Computed values

1. Ta3W5 (space group Pmm2): AM05 density of states within about 0.2 eV of the Fermi level 0.776 states/eV per atom
2. Cu₂Al₃ (space group P3̄m1): AM05 density of states within about 0.2 eV of the Fermi level 0.248 states/eV per atom
3. V2S3Te (space group P3m1): HSE06 hybrid DFT density of states within about 0.2 eV of the Fermi level 0.181 states/eV per atom, spin polarisation near the Fermi level 54.55 %, largest spin moment on one atom 1.635 μB
4. NaSe (space group Immm): r²SCAN+D3(BJ) density of states within about 0.2 eV of the Fermi level 0.324 states/eV per atom, mean Fermi velocity 6.695 10⁵ m/s
5. Co₂NbSi₃ (space group P4̄m2): LDA (VWN) density of states within about 0.2 eV of the Fermi level 0.455 states/eV per atom
6. In₂Ga₂TiN₅ (space group R3m): HSE06 hybrid DFT density of states within about 0.2 eV of the Fermi level 0.067 states/eV per atom, spin polarisation near the Fermi level 36.48 %, largest spin moment on one atom 0.475 μB
7. La2CdSi (space group Pmmm): r2SCAN meta-GGA density of states within about 0.2 eV of the Fermi level 0.694 states/eV per atom, Drude plasma energy (mean over directions) 3.100 eV, resistivity times mean free path, ρλ (mean over directions) 24.16 10⁻¹⁶ Ω m²
8. Hf₂TiSSe₅ (space group Cm), at 1.5 GPa: DFT-LDA density of states within about 0.2 eV of the Fermi level 0.170 states/eV per atom
9. PtSi₄C₄Sn (space group P3m1): r2SCAN meta-GGA density of states within about 0.2 eV of the Fermi level 0.135 states/eV per atom
10. MgAgAl₄ (space group C2/m), +0.8% biaxial strain in the (001) plane: DFT-LDA density of states within about 0.2 eV of the Fermi level 0.372 states/eV per atom
11. TiAu₂ (space group I4/mmm), -2.4% biaxial strain in the (100) plane: mBEEF density of states within about 0.2 eV of the Fermi level 0.441 states/eV per atom, mean Fermi velocity 2.970 10⁵ m/s, spin polarisation near the Fermi level 38.53 %, largest spin moment on one atom 0.396 μB
12. Ti₄BN₃ (space group Pm3̄m), on the lattice of Hf4BN3: OFR2 density of states within about 0.2 eV of the Fermi level 0.454 states/eV per atom
13. PtIn₄ (space group Pm3̄m), on the lattice of CoIn4: DFT (PBEsol) density of states within about 0.2 eV of the Fermi level 0.434 states/eV per atom, Drude plasma energy (mean over directions) 6.260 eV, resistivity times mean free path, ρλ (mean over directions) 11.84 10⁻¹⁶ Ω m²
14. Si₂Ge₃C (space group Imm2), +0.75% shear strain between [010] and [100]: r2SCAN meta-GGA density of states within about 0.2 eV of the Fermi level 0.025 states/eV per atom, energy relative to the unstrained cell 0.181 meV/atom, shear stress 0.433 GPa
15. HfTaSi₂C₄ (space group P3m1): r²SCAN+rVV10 density of states within about 0.2 eV of the Fermi level 0.363 states/eV per atom
16. LaRh₂SiAs (space group I4mm): DFT-LDA density of states within about 0.2 eV of the Fermi level 0.589 states/eV per atom
17. Cu2P (space group Fm-3m): DFT (PBEsol) density of states within about 0.2 eV of the Fermi level 0.382 states/eV per atom, mean Fermi velocity 7.924 10⁵ m/s, shear modulus (Hill average) 52.42 GPa, Young's modulus (Hill average) 139.8 GPa, elastic constant C11 195.0 GPa, elastic constant C12 112.8 GPa
18. ZrPtAg2 (space group Cmcm), on the lattice of ZrPtPd2: HSE06 hybrid DFT density of states within about 0.2 eV of the Fermi level 0.485 states/eV per atom
19. MoAu₃ (space group R3̄m): DFT (PBEsol) density of states within about 0.2 eV of the Fermi level 0.676 states/eV per atom, mean Fermi velocity 5.168 10⁵ m/s, shear modulus (Hill average) 29.72 GPa, Young's modulus (Hill average) 84.94 GPa, elastic constant C11 248.7 GPa, elastic constant C12 210.8 GPa
20. YPt (space group Pm3̄m): r²SCAN+rVV10 density of states within about 0.2 eV of the Fermi level 0.485 states/eV per atom, mean Fermi velocity 8.978 10⁵ m/s, Drude plasma energy (mean over directions) 7.135 eV, resistivity times mean free path, ρλ (mean over directions) 8.809 10⁻¹⁶ Ω m²
21. Ti₅Mo₃ (space group Pmm2): optB86b-vdW density of states within about 0.2 eV of the Fermi level 1.533 states/eV per atom
22. Sc2Cu3Zn (space group P-3m1), on the lattice of Sc2Ir3Zn: HSE06 hybrid DFT density of states within about 0.2 eV of the Fermi level 0.504 states/eV per atom
23. Ba₂LiAuAs₂ (space group P6̄m2), +1% biaxial strain in the (10-10) plane: vdW-DF3-opt2 density of states within about 0.2 eV of the Fermi level 0.026 states/eV per atom
24. Ti4Ru (space group I4/m): r²SCAN+SOC density of states within about 0.2 eV of the Fermi level 1.253 states/eV per atom